Calculated properties

Calculations on chalcopyrite AgTlSe2 (-2.25% equibiaxial strain in (100), other strain components zero) with r²SCAN yield a calculated VBM–CBM gap of 0.00 eV. Experiment gives unstrained AgTlSe2 (phase not stated) a band gap of 0.72 eV. With LAK, we obtain for SnO2 (space group Pa-3) (on the lattice of PbO2) (remark: doubtful: the gap is so narrow that the bands may be crossed or inverted) a calculated VBM–CBM gap of 0.14 eV. As measured, SnO2 (phase not stated) has a band gap of 3.5 eV (approximate value, undoped n-type). Calculations on AlB3N4 (space group Cm) (+1.6% uniaxial strain along [100]) with HSE06 yield a calculated VBM–CBM gap of 3.91 eV. With HSE06, we obtain for Tl2ZrF6 (space group P-3m1) (at 5 GPa) a calculated VBM–CBM gap of 5.80 eV.